Calculated properties

At the PBEsol + Landauer transport level, C at the Σ3 (112)[1-10] twin (coherent, symmetric tilt) in bcc Mo (interstitial, 2.74 solute atoms per nm²) (remark: the same calculation in r2SCAN missed its lab check on pure metals' clean boundaries) shows a solute-induced increase in specific grain boundary resistance of 0.094 fΩ m², an area-specific resistance of 0.735 fΩ m², an average electron reflection coefficient of 47.7 % and an area-normalized Landauer conductance of 0.6485 ×10¹⁵ S/m².
According to PBEsol + Landauer transport, Cl at the asymmetric 52.2° grain boundary (3 -4 0)/(2 -11 10) (Σ75) in fcc Cu (lowest arrangement found, 4.17 solute atoms per nm²) (remark: the same calculation in r2SCAN missed its lab check on pure metals' clean boundaries; the solute changed the boundary's structure) has a solute-induced increase in specific grain boundary resistance of 0.571 fΩ m², an area-specific resistance of 0.766 fΩ m², an average electron reflection coefficient of 47.2 % and an area-normalized Landauer conductance of 0.6167 ×10¹⁵ S/m².
At the LAK + Landauer transport level, the H-decorated (10-13)[1-210] symmetric tilt grain boundary in hcp Ru (interstitial, 2.25 solute atoms per nm²) (remark: the same calculation in r2SCAN missed its lab check on pure metals' clean boundaries; may not be converged) shows a solute-induced increase in specific grain boundary resistance of 0.011 fΩ m², an area-specific resistance of 0.330 fΩ m², an average electron reflection coefficient of 36.8 % and an area-normalized Landauer conductance of 1.115 ×10¹⁵ S/m².
At the PBEsol + Landauer transport level, P at the Σ5 (001) twist grain boundary in fcc Rh (interstitial, 1.38 solute atoms per nm²) (remark: the same calculation in r2SCAN missed its lab check on pure metals' clean boundaries; the solute changed the boundary's structure; the functionals differ widely on the added resistance; may not be converged) shows a solute-induced increase in specific grain boundary resistance of 0.010 fΩ m², an area-specific resistance of 0.431 fΩ m², an average electron reflection coefficient of 50.5 % and an area-normalized Landauer conductance of 1.172 ×10¹⁵ S/m².